compound; symmetry; functional; absorptive part of the interband relative permittivity at 0.5 eV; absorptive part of the interband relative permittivity at 0.75 eV; absorptive part of the interband relative permittivity at 1 eV; absorptive part of the interband relative permittivity at 1.25 eV; absorptive part of the interband relative permittivity at 1.5 eV; absorptive part of the interband relative permittivity at 2 eV
Ba3Pd2Bi7; Cmmm; r²SCAN+rVV10; 54; 38; 32; 30; 23; 17